Crystal  Symmetry  Functional  Remark  E_f [eV atom⁻¹]
HfNi4  I4/m  rev-vdW-DF2  -  -0.34
In3Ge  I4/mmm  optB88-vdW  -  0.11
HgB2C8N8  P-3m1  r2SCAN+D3(BJ)-ATM  -  0.32
Ge3Si  Pmma  HSE06 hybrid DFT  -  0.02
HfTiSi  P4/nmm  HSE06 hybrid DFT  doubtful: it includes the strain energy of another functional's geometry  -0.78
TlRb2AsO4  Imm2  DFT (PBEsol)  -  -1.50
Sn2CdPbSe4  Pmmm  AM05  -  -0.45
Ag5La  F-43m  PBEsol+D3(BJ)  doubtful: it includes the strain energy of another functional's geometry  -0.14
PbInScI6  P312  r2SCAN meta-GGA  -  -1.16
RuCaBa2O6  I4/m  DFT (PBEsol)  not the ground state  -2.29
NiRbCsO2  Cmcm  DFT (PBEsol)  -  -1.12
Nb2O2IBr3  P1  r2SCAN+D3(BJ)  -  -1.83
PdAgSn4  P4/mmm  DFT (PBEsol)  -  -0.21
PtLi2Cs2O4  C2/m  DFT (PBEsol)  -  -1.31
Nb3TaC2N2  P3m1  BEEF-vdW  -  -0.67
BiSc6As2Se3  C2/m  PET-OMat-S (machine-learned potential)  -  -1.36
ZnTiLaGe2  I-4m2  r2SCAN meta-GGA  -  -0.67
V2SiGe  P21  HSE06 hybrid DFT  -  -0.41
Ni6Pt2PdMn3  C2/m  r2SCAN meta-GGA  -  -0.32
Sr2SnS4  P21/m  DFT (PBEsol)  -  -1.41
ZnTi2Hf  P4/mmm  DFT-LDA  -  -0.12
NbSrNO2  Ima2  optB88-vdW  doubtful: it includes the strain energy of another functional's geometry  -2.72
Ga2LiKS4  I-4  r2SCAN meta-GGA  -  -1.14
Mg3Hf2TiZr3Pd3  Cmm2  WC  doubtful: it includes the strain energy of another functional's geometry  -0.39
SnMg3O  Pm-3m  RPA@r2SCAN  -  -1.20
SnHfS4  C2/m  SevenNet-l3i5 (machine-learned potential)  doubtful: it includes the strain energy of another functional's geometry  -0.96
ScK2BO4  I-4  DFT (PBEsol)  -  -2.47
Cu2Ge2STe3  R3m  N12  -  0.02
CSi5  Imm2  LAK  doubtful: it includes the strain energy of another functional's geometry  0.16
Ta2Si3C5  P3m1  DFT-LDA  doubtful: it includes the strain energy of another functional's geometry  0.05
PbIrScMg  F-43m  DFT-LDA  -  -0.35
InAuNiPd  Pmmm  DFT (PBEsol)  -  -0.27